We ran r²SCAN on Be2Zn3CdSe3STe2 (space group P1, triclinic) and found that its average distance from S to its 4 nearest neighbors is 2.322 Å.